Calculated properties

[DFT (PBEsol)] Sn3GeSi4C8 in R3m: electron band mass = 0.32 mₑ
[DFT (PBEsol)] Pt2TiTe2Se4, 2D form (remark: doubtful: the gap is so narrow that the bands may be inverted): electron band mass = 0.58 mₑ
[GLLB-SC] ordered MoS1.5Se0.5 in No. 11 (remark: doubtful): electron band mass = 0.63 mₑ
[PBE+D3(BJ)] MoWS2Se2 in No. 8: electron band mass = 0.55 mₑ
[AM05] Zr2LaKO6 in No. 121: electron band mass = 2.72 mₑ
[DFT (r2SCAN)] Sr2RbKCl6 in No. 65: electron band mass = 0.46 mₑ
[GFN1-xTB (tight binding)] B4P3N in P-43m: electron band mass = 0.92 mₑ
[DFT (LDA)] Mo2MgCdO8 in No. 3: electron band mass = 1.80 mₑ
[SCAN] Hf2SnGeO8 in Pm: electron band mass = 0.47 mₑ
[DFT (PBE)] ZrSiC2 in No. 160: electron band mass = 0.48 mₑ
[rev-vdW-DF2] ordered InCl0.5Br0.5 in No. 38, 2D form, N = 2 layers: electron band mass = 0.28 mₑ
[PBE+D3(BJ)] Bi2Sb6Se5STe6 in Pm: electron band mass = 0.12 mₑ
[rev-vdW-DF2] GaAlIn2Te4 in No. 156: electron band mass = 0.27 mₑ
[DFT (LDA)] GeSiN2O in No. 9: electron band mass = 0.44 mₑ
[DFT (PBEsol)] tetradymite Bi2Te2S (remark: doubtful: the gap is so narrow that the bands may be inverted): electron band mass = 0.07 mₑ
[DFT (LDA)] orthorhombic SiP2 in No. 55, 2D form, 1-layer: electron band mass = 0.26 mₑ